Simulation summary

La3BC2N (space group Cmcm, No. 63), (100) facet by DFT-PBEsol → specific surface energy 0.8 J/m^2
Cu15TaNb4S20 (space group R3m), (01-15) surface by DFT (r2SCAN) → specific surface energy 0.5 J/m^2
Ta5Cr2C5 (space group I4/mmm, No. 139), (110) facet by DFT (r2SCAN) → specific surface energy 1.8 J/m^2
MnSbS2Br (space group C2/m), (001) surface by r²SCAN+rVV10 → specific surface energy 0.3 J/m^2
Zr6Ni7Sn6 (space group C222, No. 21), (011) facet by DFT (r2SCAN) → specific surface energy 1.9 J/m^2
Cu3Ge2Ta2O12 (space group Pn-3), (100) surface by r²SCAN+U → specific surface energy 1.3 J/m^2
SmAu4Si2 (space group Cmmm, No. 65), (150) facet by DFT (r2SCAN) → specific surface energy 1.0 J/m^2
In7GeCAs7S32 (space group P1, No. 1), (100) facet by DFT (r2SCAN) → specific surface energy 0.3 J/m^2
Li2LaSiN3 (space group C2/m, No. 12), (20-1) facet by DFT (r2SCAN) → specific surface energy 0.8 J/m^2
tungsten monophosphide (space group I41md, No. 109), (112) facet by DFT (r2SCAN) → specific surface energy 1.7 J/m^2
NaAg2Mg2Ga3S8 (space group P2, No. 3), (011) facet by DFT (r2SCAN) → specific surface energy 0.5 J/m^2
Sc2HfN (space group R-3m), (0001) surface by DFT (r2SCAN) → specific surface energy 1.2 J/m^2
B4AsP3 (space group I-42m), (102) surface by DFT (r2SCAN) → specific surface energy 1.9 J/m^2
silicon ditelluride (space group I-42d, No. 122), (112) facet by r²SCAN+rVV10 → specific surface energy 0.5 J/m^2
MnFe3Si4 (space group R3, No. 146), (0001) facet by DFT (r2SCAN) → specific surface energy 2.1 J/m^2
CrWO4 (space group P21/c), (100) surface by r²SCAN+U → specific surface energy 1.6 J/m^2